Relaxed structures from a DFT study of atomic H adsorbed on Ir(211) precovered with 8.2 CH3 per nm²

They can include metastable forms and reference structures, such as a clean host or a free molecule. Learned potentials proposed many of the starting structures, and made any amorphous part.

A slab (C9H28Ir72), relaxed in rev-vdW-DF2 with the first 36 atoms held:
109
Lattice="10.5678 0 0 -2.1136 10.3543 0 0 0 25" pbc="T T F"
Ir 9.511 0.863 6
Ir 7.397 2.589 6
Ir 5.284 4.314 6
Ir 3.17 6.04 6
Ir 1.057 7.766 6
Ir -1.057 9.492 6
Ir 3.523 0 6.788
Ir 1.409 1.726 6.788
Ir -0.705 3.451 6.788
Ir 7.75 5.177 6.788
Ir 5.636 6.903 6.788
Ir 3.523 8.629 6.788
Ir 5.988 0.863 7.575
Ir 3.875 2.589 7.575
Ir 1.761 4.314 7.575
Ir -0.352 6.04 7.575
Ir 8.102 7.766 7.575
Ir 5.988 9.492 7.575
Ir 0 0 8.363
Ir 8.454 1.726 8.363
Ir 6.341 3.451 8.363
Ir 4.227 5.177 8.363
Ir 2.114 6.903 8.363
Ir 0 8.629 8.363
Ir 2.466 0.863 9.151
Ir 0.352 2.589 9.151
Ir 8.806 4.314 9.151
Ir 6.693 6.04 9.151
Ir 4.579 7.766 9.151
Ir 2.466 9.492 9.151
Ir 7.045 0 9.938
Ir 4.932 1.726 9.938
Ir 2.818 3.451 9.938
Ir 0.705 5.177 9.938
Ir -1.409 6.903 9.938
Ir 7.045 8.629 9.938
Ir 9.501 0.845 10.705
Ir 7.379 2.573 10.707
Ir 5.272 4.314 10.712
Ir 3.164 6.024 10.723
Ir 1.041 7.752 10.719
Ir -1.064 9.48 10.707
Ir 9.85 3.435 11.45
Ir 1.402 1.696 11.482
Ir 7.718 5.171 11.485
Ir 5.615 6.884 11.519
Ir 3.513 8.599 11.497
Ir 1.39 10.341 11.478
Ir 5.999 0.869 12.267
Ir 3.877 2.599 12.281
Ir 1.779 4.317 12.272
Ir -0.35 6.054 12.266
Ir 8.104 7.766 12.281
Ir 5.989 9.484 12.28
Ir 8.467 1.736 13.079
Ir 6.327 3.441 13.096
Ir 4.235 5.165 13.099
Ir 2.119 6.922 13.14
Ir -0.014 8.641 13.099
Ir 8.438 10.335 13.104
Ir 0.328 2.573 13.746
Ir 8.803 4.29 13.744
Ir 2.458 9.523 13.763
Ir 2.44 0.863 13.89
Ir 6.718 6.011 13.899
Ir 4.559 7.809 13.911
Ir 7.086 0.061 14.547
Ir -1.389 6.877 14.548
Ir 4.893 1.652 14.593
Ir 2.791 3.436 14.55
Ir 0.599 5.036 14.578
Ir 7.029 8.594 14.6
H 1.743 6.452 14.774
H 0.895 0.089 15.934
C 1.897 0.532 15.911
H 6.458 4.233 15.915
C 6.633 5.317 15.905
C 3.965 7.778 15.955
H 9.05 1.017 16.149
C 7.958 1.105 16.146
H 7.683 2.167 16.134
H 2.938 7.404 16.051
C 3.331 4.233 16.393
H 7.572 5.524 16.44
H 5.812 5.826 16.42
C -0.594 7.532 16.36
H 0.504 7.508 16.374
H 3.995 8.784 16.409
H 0.515 10.206 16.366
H 1.878 1.478 16.469
H 3.051 5.288 16.477
H 4.652 7.135 16.517
H 4.404 4.119 16.569
C 0.212 4.508 16.596
H -0.937 8.544 16.576
C 4.915 1.519 16.679
C 7.064 8.631 16.686
H 0.503 3.468 16.793
H -0.861 4.605 16.813
H 5.198 0.509 17.01
H 7.539 0.621 17.045
H 7.759 9.414 17.026
H 3.924 1.754 17.081
H 5.648 2.24 17.074
H 2.767 3.649 17.14
H -0.98 6.835 17.122
H 7.39 7.663 17.084
H 6.065 8.858 17.077
H 0.785 5.181 17.249

A slab (C9H28Ir72), relaxed in rev-vdW-DF2 with the first 36 atoms held:
109
Lattice="10.5678 0 0 -2.1136 10.3543 0 0 0 25" pbc="T T F"
Ir 9.511 0.863 6
Ir 7.397 2.589 6
Ir 5.284 4.314 6
Ir 3.17 6.04 6
Ir 1.057 7.766 6
Ir -1.057 9.492 6
Ir 3.523 0 6.788
Ir 1.409 1.726 6.788
Ir -0.705 3.451 6.788
Ir 7.75 5.177 6.788
Ir 5.636 6.903 6.788
Ir 3.523 8.629 6.788
Ir 5.988 0.863 7.575
Ir 3.875 2.589 7.575
Ir 1.761 4.314 7.575
Ir -0.352 6.04 7.575
Ir 8.102 7.766 7.575
Ir 5.988 9.492 7.575
Ir 0 0 8.363
Ir 8.454 1.726 8.363
Ir 6.341 3.451 8.363
Ir 4.227 5.177 8.363
Ir 2.114 6.903 8.363
Ir 0 8.629 8.363
Ir 2.466 0.863 9.151
Ir 0.352 2.589 9.151
Ir 8.806 4.314 9.151
Ir 6.693 6.04 9.151
Ir 4.579 7.766 9.151
Ir 2.466 9.492 9.151
Ir 7.045 0 9.938
Ir 4.932 1.726 9.938
Ir 2.818 3.451 9.938
Ir 0.705 5.177 9.938
Ir -1.409 6.903 9.938
Ir 7.045 8.629 9.938
Ir 9.508 0.853 10.71
Ir 7.391 2.577 10.706
Ir 5.278 4.315 10.708
Ir 3.171 6.027 10.717
Ir 1.038 7.748 10.714
Ir -1.069 9.486 10.708
Ir 1.386 1.701 11.521
Ir -0.7 3.431 11.483
Ir 7.73 5.172 11.487
Ir 5.618 6.879 11.514
Ir 3.514 8.591 11.489
Ir 1.383 10.34 11.474
Ir 5.992 0.873 12.253
Ir 3.875 2.608 12.26
Ir 1.772 4.301 12.283
Ir -0.343 6.049 12.269
Ir 8.097 7.776 12.279
Ir 5.981 9.488 12.293
Ir 8.468 1.744 13.07
Ir 6.343 3.463 13.086
Ir 4.224 5.158 13.104
Ir 2.118 6.906 13.129
Ir -0.01 8.635 13.101
Ir 8.439 10.323 13.09
Ir 2.442 9.479 13.744
Ir 8.817 4.323 13.762
Ir 2.485 0.851 13.886
Ir 0.322 2.566 13.9
Ir 6.72 6.024 13.904
Ir 4.56 7.766 13.891
Ir 7.021 0.005 14.499
Ir 4.939 1.644 14.521
Ir 2.848 3.4 14.569
Ir 0.652 5.098 14.587
Ir 9.159 6.888 14.553
Ir 7 8.619 14.595
H 1.746 6.491 14.805
H 9.71 1.084 15.808
C -0.396 2.076 15.84
C 2.3 0.325 15.927
C 6.578 5.393 15.929
C 3.946 7.51 15.91
H 6.667 4.3 15.976
H 3.547 6.495 16.01
H 1.256 0.044 16.088
H 9.422 2.809 16.172
H 3.149 8.225 16.176
H 0.837 9.826 16.163
C 5.995 1.195 16.282
H 5.607 5.704 16.325
H 6.832 0.388 16.372
C -0.745 7.58 16.395
H 0.451 2.08 16.536
C 3.525 3.77 16.507
H 7.38 5.837 16.534
H 0.35 7.585 16.451
H 2.56 1.165 16.582
H 4.611 3.676 16.617
H 4.793 7.651 16.588
H -1.122 8.58 16.599
H 6.48 2.095 16.69
C 0.581 4.896 16.688
C 6.993 8.912 16.666
H 3.224 4.781 16.811
H 5.24 0.784 16.974
H 1.033 3.952 16.999
H -0.473 4.894 16.997
H 6.03 9.281 17.047
H 7.772 9.632 16.96
H -1.147 6.875 17.14
H 7.202 7.94 17.138
H 3.032 3.041 17.172
H 1.107 5.727 17.176

A slab (C9H28Ir72), relaxed in rev-vdW-DF2 with the first 36 atoms held:
109
Lattice="10.5678 0 0 -2.1136 10.3543 0 0 0 25" pbc="T T F"
Ir 9.511 0.863 6
Ir 7.397 2.589 6
Ir 5.284 4.314 6
Ir 3.17 6.04 6
Ir 1.057 7.766 6
Ir -1.057 9.492 6
Ir 3.523 0 6.788
Ir 1.409 1.726 6.788
Ir -0.705 3.451 6.788
Ir 7.75 5.177 6.788
Ir 5.636 6.903 6.788
Ir 3.523 8.629 6.788
Ir 5.988 0.863 7.575
Ir 3.875 2.589 7.575
Ir 1.761 4.314 7.575
Ir -0.352 6.04 7.575
Ir 8.102 7.766 7.575
Ir 5.988 9.492 7.575
Ir 0 0 8.363
Ir 8.454 1.726 8.363
Ir 6.341 3.451 8.363
Ir 4.227 5.177 8.363
Ir 2.114 6.903 8.363
Ir 0 8.629 8.363
Ir 2.466 0.863 9.151
Ir 0.352 2.589 9.151
Ir 8.806 4.314 9.151
Ir 6.693 6.04 9.151
Ir 4.579 7.766 9.151
Ir 2.466 9.492 9.151
Ir 7.045 0 9.938
Ir 4.932 1.726 9.938
Ir 2.818 3.451 9.938
Ir 0.705 5.177 9.938
Ir -1.409 6.903 9.938
Ir 7.045 8.629 9.938
Ir 9.497 0.847 10.719
Ir 7.392 2.576 10.707
Ir 5.278 4.3 10.7
Ir 3.153 6.025 10.707
Ir 1.043 7.762 10.717
Ir -1.062 9.477 10.716
Ir 5.624 6.889 11.449
Ir 1.406 1.705 11.491
Ir 9.845 3.438 11.48
Ir 7.747 5.145 11.482
Ir 3.485 8.619 11.49
Ir 1.39 10.332 11.517
Ir 5.994 0.865 12.278
Ir 3.875 2.583 12.274
Ir 1.767 4.321 12.271
Ir -0.355 6.046 12.286
Ir 8.12 7.776 12.274
Ir 5.999 9.504 12.27
Ir 8.448 1.73 13.1
Ir 6.317 3.436 13.099
Ir 4.25 5.184 13.078
Ir 2.119 6.912 13.127
Ir -0.018 8.625 13.097
Ir 8.451 10.352 13.098
Ir 6.681 6.025 13.745
Ir 4.588 7.753 13.743
Ir 0.344 2.589 13.764
Ir 2.436 0.883 13.902
Ir 8.775 4.299 13.891
Ir 2.496 9.492 13.903
Ir 2.846 3.487 14.537
Ir 4.956 10.32 14.545
Ir 4.912 1.701 14.594
Ir 0.645 5.075 14.588
Ir 9.116 6.885 14.56
Ir 6.951 8.498 14.598
H 1.753 6.477 14.79
H 0.811 0.199 15.941
C 1.819 0.636 15.918
H 7.207 3.472 15.895
C 8.199 3.937 15.895
C 2.353 8.819 15.912
H 1.358 8.383 16.03
H 4.784 4.531 16.116
C 3.689 4.552 16.134
H 3.349 5.595 16.148
H 3.107 8.047 16.131
H 8.998 0.524 16.369
C 7.9 0.58 16.355
H 1.788 1.605 16.441
H 8.936 3.268 16.356
H 0.414 10.328 16.428
H 8.151 4.878 16.46
C -1.017 7.513 16.495
H 7.59 1.605 16.57
C 6.461 7.898 16.557
H -1.228 8.579 16.639
H 2.482 9.652 16.61
C 4.973 1.81 16.678
C 0.64 4.803 16.684
H 6.7 6.841 16.736
H 0.027 7.308 16.751
H 5.394 8.051 16.768
H 0.882 3.762 16.942
H 5.516 2.715 16.991
H 3.314 4.025 17.027
H 5.481 0.936 17.101
H 3.95 1.855 17.074
H -0.363 5.029 17.06
H 5.376 10.25 17.115
H 1.369 5.47 17.162
H 8.9 6.924 17.163
H 7.061 8.528 17.232

A slab (C9H28Ir72), relaxed in rev-vdW-DF2 with the first 36 atoms held:
109
Lattice="10.5678 0 0 -2.1136 10.3543 0 0 0 25" pbc="T T F"
Ir 9.511 0.863 6
Ir 7.397 2.589 6
Ir 5.284 4.314 6
Ir 3.17 6.04 6
Ir 1.057 7.766 6
Ir -1.057 9.492 6
Ir 3.523 0 6.788
Ir 1.409 1.726 6.788
Ir -0.705 3.451 6.788
Ir 7.75 5.177 6.788
Ir 5.636 6.903 6.788
Ir 3.523 8.629 6.788
Ir 5.988 0.863 7.575
Ir 3.875 2.589 7.575
Ir 1.761 4.314 7.575
Ir -0.352 6.04 7.575
Ir 8.102 7.766 7.575
Ir 5.988 9.492 7.575
Ir 0 0 8.363
Ir 8.454 1.726 8.363
Ir 6.341 3.451 8.363
Ir 4.227 5.177 8.363
Ir 2.114 6.903 8.363
Ir 0 8.629 8.363
Ir 2.466 0.863 9.151
Ir 0.352 2.589 9.151
Ir 8.806 4.314 9.151
Ir 6.693 6.04 9.151
Ir 4.579 7.766 9.151
Ir 2.466 9.492 9.151
Ir 7.045 0 9.938
Ir 4.932 1.726 9.938
Ir 2.818 3.451 9.938
Ir 0.705 5.177 9.938
Ir -1.409 6.903 9.938
Ir 7.045 8.629 9.938
Ir 9.493 0.848 10.711
Ir 7.386 2.588 10.71
Ir 5.278 4.3 10.716
Ir 3.161 6.03 10.713
Ir 1.051 7.754 10.707
Ir -1.065 9.477 10.702
Ir 1.395 1.71 11.451
Ir 9.831 3.445 11.488
Ir 7.731 5.156 11.516
Ir 5.635 6.88 11.489
Ir 3.502 8.617 11.477
Ir 1.405 10.325 11.479
Ir 5.995 0.871 12.284
Ir 3.892 2.598 12.272
Ir 1.772 4.331 12.265
Ir -0.35 6.041 12.281
Ir 8.104 7.76 12.278
Ir 5.994 9.493 12.271
Ir 8.41 1.724 13.121
Ir 6.332 3.447 13.096
Ir 4.223 5.181 13.096
Ir 2.105 6.903 13.097
Ir -0.012 8.615 13.106
Ir -2.083 10.328 13.095
Ir 2.467 0.849 13.747
Ir 0.374 2.596 13.767
Ir 4.563 7.776 13.76
Ir 8.821 4.307 13.907
Ir 6.653 6.059 13.903
Ir 2.439 9.481 13.894
H 9.765 1.267 14.289
Ir 0.728 5.148 14.545
Ir 7.057 8.644 14.546
Ir 4.9 1.711 14.552
Ir 2.737 3.327 14.593
Ir 9.134 6.862 14.598
Ir 4.873 10.255 14.599
H 8.269 2.618 15.916
C 8.715 3.619 15.913
H 4.895 5.59 15.912
C 5.953 5.886 15.903
H 0.887 8.665 15.916
C 1.881 9.127 15.905
H -1.573 9.596 16.179
C 7.899 9.627 16.198
H 9.688 0.319 16.261
C 5.371 2.464 16.433
H 9.719 3.55 16.36
H 6.549 5.121 16.413
H 2.649 5.749 16.36
C 1.55 5.773 16.357
H 6.048 6.839 16.447
H 2.619 8.457 16.364
H 8.114 4.307 16.515
H 1.839 10.07 16.468
H 6.448 2.409 16.618
C 2.277 2.727 16.56
H 5.033 3.497 16.561
H 1.212 6.785 16.586
C 9.163 6.841 16.685
C 4.889 10.132 16.686
H 2.566 1.684 16.75
H 1.204 2.83 16.771
H 5.206 9.133 17.019
H 7.705 0.525 17.087
H 1.169 5.071 17.116
H -0.972 5.907 17.061
H 8.14 6.939 17.071
H -0.803 7.688 17.051
H 7.522 9.072 17.073
H 3.887 10.332 17.077
H 4.839 1.819 17.153
H 2.847 3.391 17.228

A slab (C9H28Ir72), relaxed in rev-vdW-DF2 with the first 36 atoms held:
109
Lattice="10.5678 0 0 -2.1136 10.3543 0 0 0 25" pbc="T T F"
Ir 9.511 0.863 6
Ir 7.397 2.589 6
Ir 5.284 4.314 6
Ir 3.17 6.04 6
Ir 1.057 7.766 6
Ir -1.057 9.492 6
Ir 3.523 0 6.788
Ir 1.409 1.726 6.788
Ir -0.705 3.451 6.788
Ir 7.75 5.177 6.788
Ir 5.636 6.903 6.788
Ir 3.523 8.629 6.788
Ir 5.988 0.863 7.575
Ir 3.875 2.589 7.575
Ir 1.761 4.314 7.575
Ir -0.352 6.04 7.575
Ir 8.102 7.766 7.575
Ir 5.988 9.492 7.575
Ir 0 0 8.363
Ir 8.454 1.726 8.363
Ir 6.341 3.451 8.363
Ir 4.227 5.177 8.363
Ir 2.114 6.903 8.363
Ir 0 8.629 8.363
Ir 2.466 0.863 9.151
Ir 0.352 2.589 9.151
Ir 8.806 4.314 9.151
Ir 6.693 6.04 9.151
Ir 4.579 7.766 9.151
Ir 2.466 9.492 9.151
Ir 7.045 0 9.938
Ir 4.932 1.726 9.938
Ir 2.818 3.451 9.938
Ir 0.705 5.177 9.938
Ir -1.409 6.903 9.938
Ir 7.045 8.629 9.938
Ir 9.499 0.858 10.71
Ir 7.388 2.577 10.72
Ir 5.273 4.305 10.722
Ir 3.169 6.027 10.713
Ir 1.053 7.754 10.7
Ir -1.07 9.482 10.702
Ir 1.397 10.341 11.449
Ir 1.379 1.718 11.48
Ir 9.85 3.429 11.494
Ir 7.728 5.168 11.505
Ir 5.62 6.876 11.519
Ir 3.523 8.594 11.482
Ir 5.997 0.877 12.268
Ir 3.882 2.607 12.276
Ir 1.764 4.315 12.282
Ir -0.352 6.043 12.268
Ir 8.097 7.762 12.276
Ir 5.988 9.494 12.278
Ir 8.459 1.705 13.084
Ir 6.332 3.445 13.094
Ir 4.21 5.167 13.098
Ir 2.096 6.887 13.101
Ir 0.002 8.634 13.077
Ir 8.448 10.333 13.104
Ir 2.456 0.839 13.74
Ir 2.438 9.481 13.735
Ir 8.814 4.312 13.819
Ir 0.365 2.563 13.886
Ir 6.704 6.028 13.906
Ir 4.544 7.789 13.894
Ir 7.004 0.016 14.54
Ir -1.377 6.941 14.543
Ir 4.819 1.594 14.601
Ir 2.815 3.41 14.561
Ir 0.663 5.142 14.591
Ir 7.008 8.6 14.593
H 8.497 3.801 15.299
H -0.126 0.858 15.894
C 0.156 1.917 15.895
H 6.285 4.34 15.945
C 6.47 5.421 15.923
H 3.424 6.524 15.949
C 3.804 7.547 15.871
C -0.526 7.992 16.144
H 2.973 8.236 16.093
H -0.784 9.057 16.123
H 0.565 7.885 16.158
C 7.449 0.96 16.344
H 1.099 2.031 16.446
H 7.158 2.021 16.359
H 9.943 2.521 16.372
H 5.628 5.957 16.37
H 8.52 0.88 16.545
C 3.372 3.925 16.5
H 7.388 5.628 16.491
C 4.342 0.984 16.56
H 4.61 7.717 16.594
H 3.259 1.01 16.742
H 4.454 3.851 16.654
C 0.459 5.105 16.67
C 7.064 8.679 16.677
H 3.041 4.935 16.76
H 2.59 10.323 16.77
H -0.594 5.218 16.965
H -0.963 7.515 17.038
H 7.796 9.433 17.004
H 6.88 0.414 17.114
H 0.837 4.158 17.067
H 1.042 5.94 17.091
H 7.362 7.699 17.073
H 6.082 8.944 17.087
H 4.843 1.694 17.236
H 2.866 3.201 17.16

A slab (C9H27Ir72), relaxed in rev-vdW-DF2 with the first 36 atoms held:
108
Lattice="10.5678 0 0 -2.1136 10.3543 0 0 0 25" pbc="T T F"
Ir 9.511 0.863 6
Ir 7.397 2.589 6
Ir 5.284 4.314 6
Ir 3.17 6.04 6
Ir 1.057 7.766 6
Ir -1.057 9.492 6
Ir 3.523 0 6.788
Ir 1.409 1.726 6.788
Ir -0.705 3.451 6.788
Ir 7.75 5.177 6.788
Ir 5.636 6.903 6.788
Ir 3.523 8.629 6.788
Ir 5.988 0.863 7.575
Ir 3.875 2.589 7.575
Ir 1.761 4.314 7.575
Ir -0.352 6.04 7.575
Ir 8.102 7.766 7.575
Ir 5.988 9.492 7.575
Ir 0 0 8.363
Ir 8.454 1.726 8.363
Ir 6.341 3.451 8.363
Ir 4.227 5.177 8.363
Ir 2.114 6.903 8.363
Ir 0 8.629 8.363
Ir 2.466 0.863 9.151
Ir 0.352 2.589 9.151
Ir 8.806 4.314 9.151
Ir 6.693 6.04 9.151
Ir 4.579 7.766 9.151
Ir 2.466 9.492 9.151
Ir 7.045 0 9.938
Ir 4.932 1.726 9.938
Ir 2.818 3.451 9.938
Ir 0.705 5.177 9.938
Ir -1.409 6.903 9.938
Ir 7.045 8.629 9.938
Ir 9.497 0.849 10.718
Ir 7.39 2.576 10.709
Ir 5.277 4.298 10.704
Ir 3.153 6.026 10.706
Ir 1.044 7.764 10.715
Ir -1.062 9.476 10.72
Ir 5.624 6.888 11.448
Ir 1.406 1.703 11.488
Ir 9.843 3.439 11.478
Ir 7.745 5.147 11.481
Ir 3.49 8.623 11.483
Ir 1.39 10.334 11.519
Ir 5.989 0.862 12.284
Ir 3.876 2.58 12.278
Ir 1.772 4.322 12.267
Ir -0.351 6.048 12.284
Ir 8.119 7.777 12.276
Ir 5.997 9.506 12.269
Ir 10.562 0.007 13.098
Ir 8.444 1.727 13.101
Ir 6.322 3.437 13.107
Ir 4.239 5.184 13.079
Ir 2.106 6.891 13.099
Ir -0.006 8.619 13.1
Ir 6.672 6.028 13.744
Ir 4.578 7.743 13.741
Ir 0.341 2.607 13.759
Ir 2.427 0.892 13.9
Ir 8.783 4.307 13.891
Ir 2.486 9.46 13.901
Ir 2.85 3.499 14.541
Ir 4.954 10.318 14.546
Ir 4.903 1.683 14.598
Ir 0.666 5.097 14.592
Ir 9.123 6.887 14.551
Ir 6.947 8.496 14.599
H 0.72 0.331 15.924
C 1.734 0.753 15.905
H 7.236 3.505 15.926
C 8.233 3.961 15.907
H 2.145 7.689 15.908
C 2.397 8.757 15.904
H 4.816 4.442 16.147
C 3.722 4.522 16.151
H 3.44 5.582 16.155
C 7.881 0.594 16.359
H 8.98 0.569 16.367
H 1.703 1.74 16.394
H 8.971 3.288 16.362
C -0.94 7.651 16.419
H 3.361 8.89 16.417
H 1.63 9.322 16.445
H 2.414 0.105 16.471
H 8.201 4.904 16.47
H -1.265 8.689 16.541
H 7.543 1.609 16.579
H 0.139 7.585 16.586
C 6.508 7.904 16.571
C 4.912 1.677 16.684
C 0.688 4.956 16.678
H 6.807 6.865 16.767
H 5.435 8 16.787
H 5.564 2.487 17.048
H 0.989 3.95 17.006
H 3.313 4.021 17.044
H 5.28 0.719 17.071
H 3.895 1.847 17.062
H -0.308 5.171 17.076
H 1.407 5.689 17.077
H 5.382 10.254 17.124
H 9.098 7.018 17.151
H 7.078 8.577 17.232
